First-principles data

[HSE06 on r²SCAN geometries] InGaZnO4 in the amorphous state, O atom (bonded to 1 In, 1 Ga and 1 Zn; 3.45 Å from the defect) at an O vacancy (charge 0; the missing O was bonded to 2 In and 2 Zn; nearest metals In at 1.4 Å, Zn at 1.8 Å, In at 2.4 Å, Zn at 2.8 Å and In at 3.8 Å) (remark: such values missed their lab check; a learned potential made the glass): quadrupole coupling C_Q of ¹⁷O = 5.92 MHz
[r²SCAN with semicore states] a-InGaZnO (In:Ga:Zn = 1:1:2), O atom (bonded to 1 Ga and 2 Zn at 1.80 to 1.97 Å), non-defective cell, melt-quench realization 1 (remark: such values missed their lab check; a learned potential made the glass): quadrupole coupling C_Q of ¹⁷O = 3.31 MHz
[HSE06 on r²SCAN geometries] a-InGaZnO (In:Ga:Zn = 4:2:3), O atom (bonded to 1 In, 2 Ga and 1 Zn; 2.81 Å from the defect) at an O vacancy holding two H (charge +2; as one H on metal and a hydroxyl; the missing O was bonded to 1 In, 1 Ga and 2 Zn; nearest metals Ga at 1.8 Å, Zn at 2.1 Å, In at 2.5 Å, Zn at 2.9 Å and Zn at 3.5 Å) (remark: such values missed their lab check; a learned potential made the glass): quadrupole coupling C_Q of ¹⁷O = 4.46 MHz
[r2SCAN] a-InGaO (In:Ga = 3:1), O atom (bonded to 3 In and 1 Ga; 2.61 Å from the defect) at an O vacancy holding one H (charge +1; as H on metal; the missing O was bonded to 1 In and 2 Ga; nearest metals Ga at 2.1 Å, In at 2.3 Å, Ga at 2.7 Å, Ga at 3.3 Å and In at 3.5 Å) (remark: such values missed their lab check; a learned potential made the glass): quadrupole coupling C_Q of ¹⁷O = 3.08 MHz, field-gradient asymmetry η = 0.54
[LAK on r²SCAN geometries] a-InGaZnO (In:Ga:Zn = 10:1:1), O atom (bonded to 3 In; 3.32 Å from the defect) at an O vacancy holding one H (charge -1; as H on metal; the missing O was bonded to 4 In; nearest metals In at 1.7 Å, In at 1.9 Å, In at 2.2 Å, In at 3.1 Å and In at 3.7 Å) (remark: such values missed their lab check; a learned potential made the glass; it may ionize in a larger cell; metals trap two of the electrons, and in HSE06 such forms are almost never as stable as charge +1): quadrupole coupling C_Q of ¹⁷O = 4.56 MHz
[HSE06 on r²SCAN geometries] a-InGaZnO (In:Ga:Zn = 5:1:6), O atom (bonded to 4 In; 3.24 Å from the defect) at an O vacancy (charge 0; the missing O was bonded to 1 In, 1 Ga and 1 Zn; nearest metals Ga at 1.5 Å, Zn at 1.7 Å, In at 2.4 Å, Zn at 3.2 Å and In at 3.7 Å) (remark: such values missed their lab check; a learned potential made the glass): quadrupole coupling C_Q of ¹⁷O = 3.84 MHz
[r2SCAN] a-InGaZnO (In:Ga:Zn = 1:4:1), O atom (bonded to 2 Ga and 2 Zn; 2.56 Å from the defect) at an O vacancy holding one H (charge +1; as H on metal; the missing O was bonded to 3 Ga; nearest metals Ga at 1.8 Å, Ga at 2.0 Å, Ga at 2.2 Å, Ga at 3.1 Å and Zn at 3.1 Å) (remark: such values missed their lab check; a learned potential made the glass): quadrupole coupling C_Q of ¹⁷O = -2.36 MHz, field-gradient asymmetry η = 0.31
[LAK on r²SCAN geometries] amorphous In-Ga-Zn oxide (In:Ga:Zn = 1:3:2), O atom (bonded to 2 Ga and 1 Zn; 3.20 Å from the defect) at an O vacancy holding one H (charge -1; as H on metal; the missing O was bonded to 1 In, 1 Ga and 1 Zn; nearest metals Zn at 1.8 Å, In at 2.3 Å, Ga at 2.8 Å, Zn at 3.2 Å and Ga at 3.5 Å) (remark: such values missed their lab check; a learned potential made the glass; metals trap two of the electrons, and in HSE06 such forms are almost never as stable as charge +1; includes a lasting rearrangement of the glass): quadrupole coupling C_Q of ¹⁷O = 5.11 MHz
[HSE06 on r²SCAN geometries] amorphous In-Ga-Zn oxide (In:Ga:Zn = 2:1:1), O atom (bonded to 2 In and 1 Zn; to 3 In and 1 Zn without the defect; 3.14 Å from the defect) at an O vacancy (charge 0; the missing O was bonded to 3 In and 1 Zn; nearest metals Zn at 1.8 Å, In at 1.9 Å, In at 2.1 Å, In at 2.2 Å and In at 3.6 Å) (remark: such values missed their lab check; a learned potential made the glass; includes a lasting rearrangement of the glass): quadrupole coupling C_Q of ¹⁷O = 4.82 MHz
[HSE06 on r²SCAN geometries] Ga2O3 in the amorphous state, O atom (bonded to 2 Ga; 3.69 Å from the defect) at interstitial H (charge -1; as a hydroxyl; nearest metals Ga at 2.4 Å, Ga at 2.5 Å, Ga at 2.5 Å, Ga at 2.6 Å and Ga at 2.7 Å) (remark: such values missed their lab check; a learned potential made the glass; metals trap two of the electrons, and in HSE06 such forms are almost never as stable as charge +1; includes a lasting rearrangement of the glass): quadrupole coupling C_Q of ¹⁷O = 4.97 MHz
[LAK on r²SCAN geometries] a-InGaZnO (In:Ga:Zn = 2:3:1), O atom (bonded to 2 In and 1 Ga; 3.27 Å from the defect) at interstitial H (charge +1; as a hydroxyl; nearest metals Ga at 2.4 Å, Ga at 2.5 Å, Ga at 2.8 Å, Ga at 2.8 Å and In at 3.2 Å) (remark: such values missed their lab check; a learned potential made the glass): quadrupole coupling C_Q of ¹⁷O = 4.97 MHz
[r2SCAN] a-InGaZnO (In:Ga:Zn = 3:1:2), O atom (bonded to 3 In and 1 Ga at 2.13 to 2.38 Å), non-defective cell, melt-quench realization 2 (remark: such values missed their lab check; a learned potential made the glass): quadrupole coupling C_Q of ¹⁷O = 3.41 MHz, field-gradient asymmetry η = 0.19
[HSE06 on r²SCAN geometries] amorphous In-Ga-Zn oxide (In:Ga:Zn = 5:1:3), O atom (bonded to 2 In and 1 Zn; to 2 In, 1 Ga and 1 Zn without the defect; 2.33 Å from the defect) at an O vacancy (charge +2; the missing O was bonded to 2 In and 1 Zn; nearest metals Zn at 2.0 Å, In at 2.4 Å, In at 2.5 Å, In at 3.4 Å and In at 3.5 Å) (remark: such values missed their lab check; a learned potential made the glass): quadrupole coupling C_Q of ¹⁷O = 4.56 MHz
[LAK on r²SCAN geometries] a-InZnO (In:Zn = 1:1), O atom (bonded to 1 In and 3 Zn at 1.97 to 2.21 Å), non-defective cell, melt-quench realization 3 (remark: such values missed their lab check; a learned potential made the glass): quadrupole coupling C_Q of ¹⁷O = -1.58 MHz
[LAK on r²SCAN geometries] a-InGaZnO (In:Ga:Zn = 1:2:1), O atom (bonded to 2 Ga and 1 Zn at 1.87 to 1.96 Å), non-defective cell, melt-quench realization 4 (remark: such values missed their lab check; a learned potential made the glass): quadrupole coupling C_Q of ¹⁷O = 4.31 MHz
[LAK on r²SCAN geometries] a-InGaZnO (In:Ga:Zn = 3:1:1), O atom (bonded to 2 In and 1 Ga at 1.85 to 2.10 Å), non-defective cell, melt-quench realization 1 (remark: such values missed their lab check; a learned potential made the glass): quadrupole coupling C_Q of ¹⁷O = 4.19 MHz
[HSE06 on r²SCAN geometries] In2O3 in the amorphous state, O atom (bonded to 4 In; 2.84 Å from the defect) at interstitial H (charge -1; as a hydroxyl; nearest metals In at 2.6 Å, In at 2.7 Å, In at 2.8 Å, In at 2.8 Å and In at 3.1 Å) (remark: such values missed their lab check; a learned potential made the glass; it may ionize in a larger cell; metals trap two of the electrons, and in HSE06 such forms are almost never as stable as charge +1; includes a lasting rearrangement of the glass; the sign means little, as η is near 1): quadrupole coupling C_Q of ¹⁷O = -2.18 MHz
[HSE06 on r²SCAN geometries] a-InGaZnO (In:Ga:Zn = 2:1:2), O atom (bonded to 2 In and 2 Zn; 3.49 Å from the defect) at an O vacancy holding one H (charge +1; as H on metal; the missing O was bonded to 3 In and 1 Zn; nearest metals Zn at 1.8 Å, In at 2.2 Å, In at 2.4 Å, In at 2.6 Å and In at 3.2 Å) (remark: such values missed their lab check; a learned potential made the glass): quadrupole coupling C_Q of ¹⁷O = 3.89 MHz
[LAK on r²SCAN geometries] a-GaZnO (Ga:Zn = 1:1), O atom (bonded to 1 Ga and 3 Zn at 1.93 to 2.06 Å), non-defective cell, melt-quench realization 2 (remark: such values missed their lab check; a learned potential made the glass): quadrupole coupling C_Q of ¹⁷O = 2.16 MHz
[HSE06 on r²SCAN geometries] a-GaZnO (Ga:Zn = 5:1), O atom (bonded to 3 Ga and 1 Zn; 3.19 Å from the defect) at interstitial H (charge +1; as a hydroxyl; nearest metals Ga at 2.4 Å, Zn at 2.4 Å, Ga at 2.6 Å, Ga at 3.1 Å and Ga at 3.2 Å) (remark: such values missed their lab check; a learned potential made the glass): quadrupole coupling C_Q of ¹⁷O = 3.79 MHz
[r²SCAN with semicore states] a-InGaO (In:Ga = 1:1), O atom (bonded to 3 In and 1 Ga at 1.84 to 2.30 Å), non-defective cell, melt-quench realization 3 (remark: such values missed their lab check; a learned potential made the glass): quadrupole coupling C_Q of ¹⁷O = -2.13 MHz
[r2SCAN] a-InGaO (In:Ga = 1:2), O atom (bonded to 1 In and 2 Ga; 3.48 Å from the defect) at an O vacancy (charge 0; the missing O was bonded to 1 In and 3 Ga; nearest metals In at 1.8 Å, Ga at 1.9 Å, Ga at 2.3 Å, Ga at 2.3 Å and Ga at 3.2 Å) (remark: such values missed their lab check; a learned potential made the glass): quadrupole coupling C_Q of ¹⁷O = 4.52 MHz, field-gradient asymmetry η = 0.33
[LAK on r²SCAN geometries] a-InGaZnO (In:Ga:Zn = 1:3:6), O atom (bonded to 1 Ga and 2 Zn; to 1 Ga and 3 Zn without the defect; 2.93 Å from the defect) at an O vacancy holding two H (charge 0; as two H on metals; the missing O was bonded to 1 Ga and 3 Zn; nearest metals Zn at 2.0 Å, Zn at 2.1 Å, Ga at 2.6 Å, Zn at 2.8 Å and Zn at 3.3 Å) (remark: such values missed their lab check; a learned potential made the glass): quadrupole coupling C_Q of ¹⁷O = 3.41 MHz